Simulation summary

Ta-W-Mo compound TaWMo2 (Cmm2) by PBEsol => DOS near EF (about ±0.2 eV) 0.435 states/eV per atom, ⟨vF⟩ 6.986 10⁵ m/s
K2NiF4-type Sr2VO4, (001) face, film 12.6 angstroms in thickness by PBE => DOS near EF (about ±0.2 eV) 0.355 states/eV per atom, spin polarization P close to the Fermi level 83.92 %, maximum spin magnetic moment on a single atom 0.571 μ_B
Fe-Cu compound FeCu3 (P4/mmm), (110) face, film 3.6 angstroms in thickness by LDA => DOS near EF (about ±0.2 eV) 0.547 states/eV per atom, spin polarization P close to the Fermi level -41.64 %, maximum spin magnetic moment on a single atom 2.695 μ_B
cobalt nickel silicide (CoNiSi2) (P2_1), (001) face, film 17.9 angstroms in thickness by r2SCAN => DOS near EF (about ±0.2 eV) 0.440 states/eV per atom
titanium niobium oxide (TiNbO4) (I-4m2), (100) face, film 7.8 angstroms in thickness by BLYP => DOS near EF (about ±0.2 eV) 0.392 states/eV per atom, maximum spin magnetic moment on a single atom 0.004 μ_B
Ge3C (P6_3mc), (10-10) face, film 9.3 angstroms in thickness by r2SCAN+rVV10 => DOS near EF (about ±0.2 eV) 0.302 states/eV per atom
D022 ZrAl3 by PBEsol => DOS near EF (about ±0.2 eV) 0.347 states/eV per atom, ⟨vF⟩ 5.886 10⁵ m/s
Sn (P6_3/mmc), (0001) face, H-terminated 23.0 Å slab by PBE+D3(BJ) (remark: doubtful) => DOS near EF (about ±0.2 eV) 0.026 states/eV per atom
Ta-V-Ru compound TaVRu2 (P4/mmm), (110) face, film 6.2 angstroms in thickness by PBEsol => DOS near EF (about ±0.2 eV) 1.044 states/eV per atom
ordered Ta0.5Nb0.5As0.5P0.5 (Imm2), (010) face, film 3.4 angstroms in thickness by PBEsol => DOS near EF (about ±0.2 eV) 0.656 states/eV per atom
Ni (Fm-3m), (311) surface, 11.4 Å film by PBE => DOS near EF (about ±0.2 eV) 1.591 states/eV per atom, spin polarization P close to the Fermi level -79.84 %, maximum spin magnetic moment on a single atom 0.735 μ_B
Ta2C, (10-10) film, about 8 Å thick, with V for the outermost Ta by PBEsol => DOS near EF (about ±0.2 eV) 0.731 states/eV per atom, spin polarization P close to the Fermi level 14.13 %